First-principles data

Crystal; Case; Method; Remark; Result
amorphous InGaZnO4 with 6.9 OH per nm²; "surface Zn atom (bonded to 4 O; 1.0 Å below the adsorbate-free surface's top heavy atom; one of 2 alike) beside intact adsorbed SiF4, coverage 0.86 per nm²"; r2SCAN on r2SCAN+rVV10 geometries; "one small patch, and a learned potential made the glass; the surface is metastable, as it has a lower form; a bond of the surface opens"; "Q_Bader of Zn (ground state) 1.34 e; Zn Bader charge (core-hole state, incl. hole charge) 1.94 e; range (max − min) of Zn 2p3/2 shifts over like atoms in the initial-state approximation 0.32 eV"
ZnO; substitutional vanadium impurity at the Zn site, charge +3, atom: Zn with 4 O at 1.92 to 2.23 Å, 3.3 Å from the defect; r²SCAN; -; "QTAIM atomic charge of Zn in the ground state 1.28 e; Δq_Bader(Zn) relative to the pristine bulk 0.01 e"